First-principles data

We ran PBEsol on Ca2AgAu4Sb3 [P-4m2] and found that its density of states within about 0.2 eV of the Fermi level is 0.332 states/eV per atom.
We ran PBEsol on La4PAsSb2 [P2/m] (-0.5% axial strain in the [001] direction) and found that its density of states within about 0.2 eV of the Fermi level is 0.147 states/eV per atom, its energy relative to the unstrained cell is 0.158 meV/atom and its uniaxial stress, positive in tension is -0.368 GPa.
When AgAl5 [P1] is calculated with MS-B86bl (remark: doubtful), the density of states within about 0.2 eV of the Fermi level is 0.370 states/eV per atom.
We ran LDA on Nb2V3Fe [R-3m] ((0001)-plane biaxial strain: -3%) and found that its density of states within about 0.2 eV of the Fermi level is 1.014 states/eV per atom.
We ran LDA on Pt7Al [Fm-3m] (at the lattice parameters of Ir7Al) (remark: doubtful) and found that its density of states within about 0.2 eV of the Fermi level is 0.996 states/eV per atom.
When Al4AsSbBi2 [P2/m] (at 1 GPa) is calculated with r2SCAN, the density of states within about 0.2 eV of the Fermi level is 0.418 states/eV per atom.
When BaMoBiO6 [P312] (at the lattice parameters of BaMoSbO6) is calculated with PBEsol, the density of states within about 0.2 eV of the Fermi level is 0.329 states/eV per atom.
When SrCaBr2 [R-3m] (+1.5% axial strain in the [1-100] direction) is calculated with PBEsol, the density of states within about 0.2 eV of the Fermi level is 0.616 states/eV per atom, the mean Fermi velocity is 3.356 10⁵ m/s, the energy relative to the unstrained cell is 0.447 meV/atom and the uniaxial stress, positive in tension is 0.246 GPa.
We ran r²SCAN-L on CaZrBi2 [R-3m] (+1.2% axial strain in the [1-100] direction) and found that its density of states within about 0.2 eV of the Fermi level is 0.238 states/eV per atom and its mean Fermi velocity is 5.101 10⁵ m/s.
When Rh3Al [I4/mmm] is calculated with r2SCAN, the density of states within about 0.2 eV of the Fermi level is 0.780 states/eV per atom, the mean Fermi velocity is 2.313 10⁵ m/s, the Drude plasma energy (mean over directions) is 3.114 eV, the Drude plasma energy (in the basal plane) is 3.105 eV, the Drude plasma energy (along c) is 3.131 eV and the resistivity times mean free path, ρλ (mean over directions) is 17.48 10⁻¹⁶ Ω m².
When CuCoP [F-43m] is calculated with SCAN+rVV10 (remark: doubtful: a missing or small moment may come from starting with too little spin, or none), the density of states within about 0.2 eV of the Fermi level is 0.760 states/eV per atom and the mean Fermi velocity is 4.718 10⁵ m/s.
When BaRhCu2 [R3m] is calculated with r2SCAN, the density of states within about 0.2 eV of the Fermi level is 0.455 states/eV per atom, the mean Fermi velocity is 5.583 10⁵ m/s, the Drude plasma energy (mean over directions) is 4.301 eV, the Drude plasma energy (in the basal plane) is 5.004 eV, the Drude plasma energy (along c) is 2.327 eV and the resistivity times mean free path, ρλ (mean over directions) is 15.79 10⁻¹⁶ Ω m².
We ran PBEsol on BaMnGa2Ge [P4/mmm] (+2.4% biaxial strain in the (100) plane, other dimensions held) and found that its density of states within about 0.2 eV of the Fermi level is 0.441 states/eV per atom, its energy relative to the unstrained cell is 15.74 meV/atom and its mean in-plane stress, positive in tension is 4.838 GPa.
We ran PBEsol on FePt3 [I4/mmm] and found that its density of states within about 0.2 eV of the Fermi level is 1.089 states/eV per atom, its mean Fermi velocity is 2.802 10⁵ m/s, its spin polarisation near the Fermi level is -6.34 % and its largest spin moment on one atom is 3.141 μB. Experiment gives FePt3 (Cu3Au type, Pm-3m) an ordered moment of 3.3 μB (for Fe, atomically ordered, neutron diffraction).
We ran LDA on Zr2Zn2GaSn [P-6m2] (at the lattice parameters of Zr2Zn2GaAl) and found that its density of states within about 0.2 eV of the Fermi level is 0.290 states/eV per atom.
We ran LDA on VB2 [R-3m] (at the lattice parameters of WB2) and found that its density of states within about 0.2 eV of the Fermi level is 0.539 states/eV per atom and its mean Fermi velocity is 4.007 10⁵ m/s.
When KCu2As2 [I4/mmm] is calculated with PBEsol, the density of states within about 0.2 eV of the Fermi level is 0.292 states/eV per atom, the Drude plasma energy (mean over directions) is 4.272 eV, the Drude plasma energy (in the basal plane) is 4.259 eV, the Drude plasma energy (along c) is 4.299 eV, the resistivity times mean free path, ρλ (mean over directions) is 18.28 10⁻¹⁶ Ω m² and the resistivity times mean free path, ρλ (in the basal plane) is 18.11 10⁻¹⁶ Ω m².
When Ni2AuSi [P4/mmm] is calculated with r2SCAN, the density of states within about 0.2 eV of the Fermi level is 0.709 states/eV per atom, the mean Fermi velocity is 3.368 10⁵ m/s, the Drude plasma energy (mean over directions) is 4.665 eV, the Drude plasma energy (in the basal plane) is 4.920 eV, the Drude plasma energy (along c) is 4.108 eV and the resistivity times mean free path, ρλ (mean over directions) is 9.379 10⁻¹⁶ Ω m².
We ran PBEsol on NaCuGa2O4 [P-6m2] and found that its density of states within about 0.2 eV of the Fermi level is 0.184 states/eV per atom.
When TaNbTi2C2 [P3m1] is calculated with PBEsol, the density of states within about 0.2 eV of the Fermi level is 0.968 states/eV per atom, the Drude plasma energy (mean over directions) is 4.061 eV, the Drude plasma energy (in the basal plane) is 4.162 eV, the Drude plasma energy (along c) is 3.852 eV, the resistivity times mean free path, ρλ (mean over directions) is 8.745 10⁻¹⁶ Ω m² and the resistivity times mean free path, ρλ (in the basal plane) is 8.228 10⁻¹⁶ Ω m².
When TiMoAu [P4/nmm] (at the lattice parameters of TiNbAu) is calculated with SCAN, the density of states within about 0.2 eV of the Fermi level is 0.578 states/eV per atom.
We ran r2SCAN on Ge6SiC [R3m] (+1% axial strain in the [0001] direction) and found that its density of states within about 0.2 eV of the Fermi level is 0.059 states/eV per atom, its energy relative to the unstrained cell is 1.130 meV/atom and its uniaxial stress, positive in tension is 1.861 GPa.
When BaAu5Zn [I-4m2] is calculated with HSE06 (remark: doubtful), the density of states within about 0.2 eV of the Fermi level is 0.341 states/eV per atom.
We ran PBEsol on Ti2PtPd [P4/mmm] and found that its density of states within about 0.2 eV of the Fermi level is 1.083 states/eV per atom, its mean Fermi velocity is 3.844 10⁵ m/s, its shear modulus (Hill average) is 78.82 GPa, its Young's modulus (Hill average) is 208.6 GPa, its elastic constant C11 is 251.2 GPa and its elastic constant C12 is 170.2 GPa.
When Ta2SiGe [P2/m] is calculated with optB88-vdW, the density of states within about 0.2 eV of the Fermi level is 0.432 states/eV per atom and the mean Fermi velocity is 7.386 10⁵ m/s.
We ran WC on V3Cu [Cmmm] (at 20 GPa) and found that its density of states within about 0.2 eV of the Fermi level is 0.824 states/eV per atom and its mean Fermi velocity is 3.547 10⁵ m/s.
We ran PBEsol on Ag2ZnGeTe4 [I-42m] and found that its density of states within about 0.2 eV of the Fermi level is 0.133 states/eV per atom.
We ran HISS on MnFeB2 [Amm2] and found that its density of states within about 0.2 eV of the Fermi level is 0.180 states/eV per atom, its spin polarisation near the Fermi level is 17.54 %, its shear modulus (Hill average) is 153.7 GPa, its Young's modulus (Hill average) is 343.1 GPa, its largest spin moment on one atom is 3.397 μB and its Poisson's ratio (Hill average) is 0.116.
We ran r2SCAN on HfTi2Ga [Pmmm] and found that its density of states within about 0.2 eV of the Fermi level is 1.199 states/eV per atom, its mean Fermi velocity is 2.527 10⁵ m/s, its Drude plasma energy (mean over directions) is 4.240 eV and its resistivity times mean free path, ρλ (mean over directions) is 9.504 10⁻¹⁶ Ω m².
When Ge5Sn3 [R3m] is calculated with r²SCAN+rVV10, the density of states within about 0.2 eV of the Fermi level is 0.043 states/eV per atom.
We ran PBEsol on Ni4Ag [R-3m] (on the lattice of Pd4Ag) and found that its density of states within about 0.2 eV of the Fermi level is 1.828 states/eV per atom, its spin polarisation near the Fermi level is -78.96 % and its largest spin moment on one atom is 0.748 μB.
We ran r2SCAN on NbRu2In [Fm-3m] (at the lattice parameters of HfRu2In) and found that its density of states within about 0.2 eV of the Fermi level is 0.097 states/eV per atom.